Calculated properties

r²SCAN+rVV10 predicts that the band of the symmetric C-H stretch of CH3 bonded to Si (3 modes per cell) at the reacting site before the step O-SiMe3* + SiH(NMe2)3 → O-SiH(NMe2)2* + SiMe3(NMe2) (earlier: SiMe3(NMe2) binds at O-H and loses NMe2 as HNMe2) on α-cristobalite SiO2(101) with a single-silanol density of 4.9 nm⁻² (cell covering 1.6 square nanometres) (remark: not checked against measurements) has an infrared intensity (per cell, field normal to the surface) of 2.2 km/mol.

r²SCAN+rVV10 predicts that the band of the bend of SiH bonded to three Si (2 modes per cell) at the reacting site after the step GeH4(g) → GeH3* + H* (at neighbouring atoms of two dimers in one row (bare Si and bare Ge)) on bare Si(001) slab with the (2×1) reconstruction (cell covering 2.4 square nanometres) (remark: not checked against measurements; the product may have lower forms) has an infrared intensity (per cell, field normal to the surface) of 0.1 km/mol.